First-principles data

PBEsol ΔSCF on r²SCAN+rVV10 geometries run on bare CoSi2(111), ending in a Si-Co-Si trilayer, surface Co atom (bonded to 7 Si, and to Si of the adsorbate; 0.4 Å below the adsorbate-free surface's top heavy atom) beside reacted Si2Cl6 (split into Cl5Si2 (on Co) and Cl (on Co and Si)), coverage 0.91 per nm² (remark: its lab check passed, but had no case like this; its calibration, in a metal, may not carry over; other products may be lower) finished: cobalt 2p3/2 electron binding energy below the Fermi level after calibration against a single experimental peak = 778.71 eV
PBEsol ΔSCF on r²SCAN+rVV10 geometries run on clean Co(0001) surface, surface Co atom (bonded to 9 Co, and to Si of the adsorbate; level with the adsorbate-free surface's top heavy atom; one of 3 alike) beside reacted SiH2I2 (split into SiH (on Co), H (on Co) and 2 × I (on Co)), at a coverage of 1.19/nm² (remark: its lab check passed, but had no case like this; its calibration, in a metal, may not carry over; other products may be lower; about the mean of a spin-split line) finished: cobalt 2p3/2 electron binding energy below the Fermi level after calibration against a single experimental peak = 778.20 eV